Task: estimate the transition-state theory on rev-vdW-DF2//r²SCAN+rVV10 result for the reaction Ru(tmm)(CO)3 → Ru(tmm)(CO)2* + CO* (Ru(tmm)(CO)3 = tricarbonyl(trimethylenemethane)ruthenium) at a full inhibitor layer of octylphosphonic acid (bound by OctPO3H2 → PC8H18O3* + ½ H2; 5.4 per nm²), less one molecule per cell, on clean Cu(111) surface (1.48 nm² cell, gas at 10 Pa) (remark: not checked against measurements; a structure isn't fully relaxed; a surface atom is drawn up, over an unknown barrier; from a constrained structure, not a true saddle; the final products' energy is unknown; the inhibitors move aside, over an unknown barrier; the reference layer relaxed to a lower form; with estimated vibrations).
Answer: log10(net TOF / s⁻¹) at 150 °C, without competing reactions -44.9, log10(net TOF / s⁻¹) at 250 °C, without competing reactions -36.5 and log10(net TOF / s⁻¹) at 350 °C, without competing reactions -30.8

Q: What does transition-state theory on rev-vdW-DF2//r²SCAN+rVV10 give for the reaction [C4H9S]* + SiH3(NSi2H6) → NSi2H6* + [C4H9S]SiH3 at a full inhibitor layer of butanethiol (bound by BuSH → C4H9S* + ½ H2; 5.6 per nm²), less one molecule per cell, on bare (100) face of TiN (1.78 nm² cell, gas at 10 Pa) (remark: not checked against measurements; a higher saddle may lie on the way; an unconfirmed saddle; its electronic state is in doubt; other bonds change too; the reference layer relaxed to a lower form; with estimated vibrations)?
A: The decadic logarithm of the rate coefficient in s⁻¹ for reaction out of the adsorbed state at 250 °C is -11.1.

Q: What does ωB97M-V//r²SCAN+rVV10 give for the reaction O-H* + ZnEt2 → O-ZnEt* + C2H6 (ZnEt2 = diethylzinc) at a full inhibitor layer of aniline (bound by aniline + OH* → C6H6N* + H2O; 4.2 per nm²) on amorphous HfO2 with 6.7 OH per nm² (1.19 nm² cell) (remark: not checked against measurements; one patch of a glass that a learned potential made)?
A: The transition-state energy relative to the separated reactants is 0.78 eV, the activation energy from the adsorbed state is 1.46 eV, the ETS(inhibited) − ETS(uninhibited), each at its best site is 1.05 eV, the reaction energy to the adsorbed products, relative to the separated reactants is -1.29 eV and the reaction energy including product desorption, relative to the separated reactants is -1.22 eV.

Q: What does transition-state theory on optB88-vdW//r²SCAN+rVV10 give for the reaction [C4H10O2Si]H* + Ru(EtCp)2 → [C4H10O2Si]Ru(EtCp)* + EtCpH (Ru(EtCp)2 = bis(ethylcyclopentadienyl)ruthenium) at a full inhibitor layer of butyltrihydroxysilane (bound by Si(nBu)(OH)3 + H* → SiC4H11O2* + H2O; 2.8 per nm²) on amorphous SiO₂ with 4.1×10¹⁴ OH/cm² (1.45 nm² cell, gas at 10 Pa) (remark: not checked against measurements; one patch of a glass that a learned potential made; the slab has a lower form; with estimated vibrations)?
A: The log10 of the desorption rate constant of the gaseous product in s⁻¹ at 250 °C is 5.0 and the log10 of the reactive uptake coefficient at 250 °C is -14.7.

Q: What does optB88-vdW//r²SCAN+rVV10 give for the reaction Ru(EtCp)2 → C14H17Ru* + H* (by C-H scission; Ru(EtCp)2 = bis(ethylcyclopentadienyl)ruthenium) at a full inhibitor layer of 1-hexene (bound by BuCHCH2 → C6H11* + ½ H2; 4.4 per nm²) on bare Ru(0001) (1.57 nm² cell) (remark: not checked against measurements)?
A: The transition-state energy relative to the separated reactants is 1.36 eV, the activation energy from the adsorbed state is 2.41 eV, the ETS(inhibited) − ETS(uninhibited), each at its best site is 3.04 eV and the reaction energy to the adsorbed products, relative to the separated reactants is 0.77 eV.

Q: What does transition-state theory on optB88-vdW//r²SCAN+rVV10 give for the reaction HfCl4 → HfCl3* + Cl* at a full inhibitor layer of butanethiol (bound by BuSH + OH* → C4H9S* + H2O; 5.8 per nm²), less one molecule per cell, on hydroxylated hexagonal La₂O₃(0001) (10.0 OH/nm²) (1.20 nm² cell, gas at 10 Pa) (remark: not checked against measurements; from a constrained structure, not a true saddle; other bonds change too; the inhibitors move aside, over an unknown barrier; the slab has a lower form; the surface has many forms, and lower ones may exist; the top may be a constrained point on the way into the layer; with estimated vibrations)?
A: The decadic logarithm of the rate coefficient in s⁻¹ for reaction out of the adsorbed state at 250 °C is 4.3.

Task: estimate the r²SCAN+rVV10 result for the reaction C5H13O3Si* + H* → C5H14O3Si at a full inhibitor layer of trimethoxy(propyl)silane (bound by Si(nPr)(OMe)3 + H* → SiC5H13O2* + CH4O; 2.0 per nm²) on amorphous WO₃ with an OH density of 4.1 nm⁻², as a model of native W oxide (1.46 nm² cell) (remark: one patch of a glass that a learned potential made; the reference surface relaxed to a lower form).
Answer: Bader atomic charge of the W atom taking part in the reaction, at the transition state 3.12 e and Bader atomic charge of the H atom taking part in the reaction, at the transition state 0.65 e

Q: What does transition-state theory on r²SCAN+rVV10 give for WOCl4 adsorbed on a full inhibitor layer of (dimethylamino)trimethylsilane (bound by SiMe3(NMe2) + H* → SiC3H9* + C2H7N; 2.7 per nm²), less one molecule per cell, on amorphous Al₂O₃ with 7.2×10¹⁴ OH/cm² (1.11 nm² cell, gas at 10 Pa) (remark: not checked against measurements; one patch of a glass that a learned potential made; the adsorbed precursor has a lower state, perhaps behind a barrier; the slab has a lower form; with estimated vibrations)?
A: The log10 θeq of the intact molecule at 400 °C, neglecting reactions is -3.7.

Q: What does transition-state theory on r²SCAN+rVV10 give for ZrCl4 adsorbed on a full inhibitor layer of aniline (bound by aniline → C6H6N* + ½ H2; 2.7 per nm²), less one molecule per cell, on clean W(110) surface (1.48 nm² cell) (remark: not checked against measurements; with estimated vibrations)?
A: The Arrhenius parameter Ea of molecular desorption at 250 °C is 2.94 eV, the log10 of the prefactor of molecular desorption in s⁻¹ at 250 °C is 17.7, the log10[k_des,mol (s⁻¹)] at 150 °C is -17.4, the log10[k_des,mol (s⁻¹)] at 250 °C is -10.7 and the log10[k_des,mol (s⁻¹)] at 350 °C is -6.1.

Task: estimate the r²SCAN+rVV10 result for (cyclopentadienyl)indium adsorbed on a full inhibitor layer of aniline (bound by aniline → C6H6N* + ½ H2; 2.6 per nm²) on bare Mo(110) (1.54 nm² cell) (remark: not checked against measurements).
Answer: energy change on adsorption of the intact molecule (negative if bound) -0.57 eV

Q: What does r²SCAN+rVV10 give for the reaction [C4H9S]* + HfCl4 → Cl* + [C4H9S]HfCl3 at a full inhibitor layer of butanethiol (bound by BuSH → C4H9S* + ½ H2; 5.7 per nm²) on clean Ir(111) surface (1.59 nm² cell) (remark: not checked against measurements)?
A: The reaction energy to the adsorbed products, relative to the separated reactants is 0.51 eV and the reaction energy including product desorption, relative to the separated reactants is 1.57 eV.

Q: What does transition-state theory on r²SCAN+rVV10 give for the reaction O-[C4H12NSi]* + MoO2Cl2 → O-MoOCl2(O[C4H12NSi])* at a full inhibitor layer of bis(dimethylamino)dimethylsilane (bound by SiMe2(NMe2)2 + H* → SiC4H12N* + C2H7N; 2.0 per nm²) on amorphous MoO3 with 4.1 OH per nm² (a model of molybdenum's native oxide) (1.46 nm² cell, gas at 10 Pa) (remark: not checked against measurements; one patch of a glass that a learned potential made; with estimated vibrations)?
A: The lg(A/s⁻¹) for the forward reaction of the adsorbed reactant, T = 400 °C is 13.2 and the decadic logarithm of the rate coefficient in s⁻¹ for reaction out of the adsorbed state at 400 °C is 0.8.

Task: estimate the ωB97M-V//r²SCAN+rVV10 result for the reaction N-H* + Ru(C6H6)(chd) → N-Ru(C6H6)(chd·H)* (Ru(C6H6)(chd) = (benzene)(1,3-cyclohexadiene)ruthenium) on β-Si₃N₄(0001) surface terminated with 6.0 OH nm⁻² and 6.0 NH nm⁻² (1.50 nm² cell) (remark: r2SCAN+rVV10 missed its lab check on barriers; a higher saddle may lie on the way; a lower path may exist; a spin crossing wasn't calculated; other bonds change too; the saddle may be that of another motion; the slab has a lower form).
Answer: activation energy from the adsorbed state 2.94 eV and transition-state energy relative to the separated reactants 2.06 eV